Calculated properties

crystal  symmetry  case  experiment  functional  remark  result
Mo1 S1 Te1  F-43m  -  -  PBE  -  crystal density 6.169 g/cm3; mean nearest-neighbour distance 2.532 Å; a 10.32 Å; mean distance between the molybdenum site and the 3 closest atoms 2.367 Å
Sc2YAlO6  R3  -  -  PBE  -  crystal density 4.357 g/cm3; mean nearest-neighbour distance 2.007 Å; a 5.362 Å; c-axis lattice parameter 13.86 Å; mean distance between the yttrium site and the 6 closest atoms 2.308 Å
CuSnO2  P4mm  -  -  PBE+D3(BJ)  -  crystal density 5.909 g/cm3; mean nearest-neighbour distance 2.035 Å; a 3.858 Å; c-axis lattice parameter 4.044 Å; mean distance between the copper site and the 4 closest atoms 1.960 Å
YHfC2  R-3m  -  -  PBEsol  -  crystal density 8.739 g/cm3; mean nearest-neighbour distance 2.362 Å; a 3.373 Å; c-axis lattice parameter 16.86 Å; mean distance between the hafnium site and the 6 closest atoms 2.320 Å
tellurium  Pm-3m  uniaxial strain ε = -1% along [110]  unstrained Te (hexagonal (trigonal symmetry), P3121): density = 6.24 g/cm³ (298 K)  r2SCAN  -  crystal density 6.556 g/cm3; mean nearest-neighbour distance 3.184 Å; shortest center-to-vertex distance in the Te coordination polyhedron 3.184 Å; first-shell Te bond distance (max.) 3.187 Å; mean transverse strain ε_trans 0.445 %
YP2  P6/mmm  -  -  PBEsol  -  crystal density 4.623 g/cm3; mean nearest-neighbour distance 2.587 Å; a 4.114 Å; c-axis lattice parameter 3.697 Å; mean distance between the phosphorus site and the 3 closest atoms 2.375 Å
mercuric sulfide  P6₃mc  -  HgS (trigonal, red, P3121): density = 8.1 g/cm³ (293 K)  PBE  -  crystal density 7.152 g/cm3; mean nearest-neighbour distance 2.597 Å; a 4.243 Å; c-axis lattice parameter 20.79 Å; mean distance between the mercury site and the 4 closest atoms 2.598 Å
Ag1 F2 Li1  R-3m  -  -  PBE  -  crystal density 5.025 g/cm3; mean nearest-neighbour distance 2.063 Å; a 3.043 Å; c-axis lattice parameter 18.89 Å; shortest interatomic distance involving Ag 2.079 Å
HfZrO4  C2/c  -  -  LDA  -  crystal density 8.651 g/cm3; mean nearest-neighbour distance 2.051 Å; a 7.091 Å; unit cell dimension b 20.38 Å; c-axis lattice parameter 5.013 Å; angle β between the conventional lattice vectors a and c 135.0 °
gallium(III) nitride  P6₃/mmc  -  GaN (wurtzite, P63mc): density = 6.09 g/cm³ (300 K)  rev-vdW-DF2  -  crystal density 4.394 g/cm3; mean nearest-neighbour distance 1.849 Å; a 3.203 Å; c-axis lattice parameter 7.123 Å; mean distance between the gallium site and the 3 closest atoms 1.849 Å
MnNBr  P-6m2  -  -  rVV10  not the ground state  crystal density 4.377 g/cm3; mean nearest-neighbour distance 2.129 Å; a 3.534 Å; c-axis lattice parameter 10.45 Å; average first-shell bond length around the Mn site 2.784 Å
LaInS3  P3m1  -  LaInS3 (orthorhombic, Pbam): density = 4.73 g/cm³ (directly measured density)  PBE  -  crystal density 4.155 g/cm3; mean nearest-neighbour distance 2.726 Å; a 4.108 Å; c-axis lattice parameter 9.568 Å; mean distance between the indium site and the 4 closest atoms 2.693 Å